Computed values

With LDA on r²SCAN+rVV10 geometries, we obtain for a freestanding HfO2 membrane with (111) faces and 6 cation layers, derived from the monoclinic P21/c polymorph (clean, 1 Al-for-Hf substitution and 1 H interstitial per surface cell of 49 Å², dopants in the outermost cation layer) (remark: not checked against measurements) an Al solution energy with α-Al2O3 and H2O as reactants and monoclinic HfO2 as product of -0.023 eV per Al and a change in vacuum-level offset upon doping (face nearer the dopants minus far face) of -0.56 eV.